Computed values

Task: estimate the PBEsol result for rhombohedral MgHfN2 in #166.
Answer: formation energy -1.63 eV per atom

Q: What does PET-OMAD-S (machine-learned potential) give for orthorhombic WZrSiGe in #25?
A: The formation energy is -0.23 eV per atom.

Task: estimate the PBEsol result for tetragonal MgPt4ZnSb in #123.
Answer: formation energy -0.50 eV per atom

Q: What does r2SCAN-L give for VPtS3Te in P3m1 (remark: doubtful: it includes the strain energy of another functional's geometry)?
A: The formation energy is -0.58 eV per atom.

Q: What does PBEsol give for β-BaZn2P2?
A: The formation energy is -0.70 eV per atom.

Task: estimate the MACE-MPA-0 (machine-learned potential) result for orthorhombic SrS2 in #71.
Answer: formation energy -1.38 eV per atom

Q: What does PBEsol give for hexagonal In2As in #194?
A: The formation energy is 0.02 eV per atom.

Task: estimate the MACE-MPA-0 (machine-learned potential) result for TiMoP2 in P-3m1.
Answer: formation energy -0.88 eV per atom

Task: estimate the MACE-MPA-0 (machine-learned potential) result for monoclinic CaGeS2 in #6.
Answer: formation energy -1.18 eV per atom

Q: What does LDA give for hexagonal ordered Mo0.5W0.5Rh3 in #187?
A: The formation energy is -0.30 eV per atom.

Q: What does PBEsol give for tetragonal Ti2Ni2Cu2InAl in #115?
A: The formation energy is -0.40 eV per atom.

Q: What does BEEF-vdW give for KSO4 in P-1?
A: The formation energy is -1.53 eV per atom.
As measured, it has a formation enthalpy of -1918 kJ/mol for K2S2O8 (triclinic, 298 K).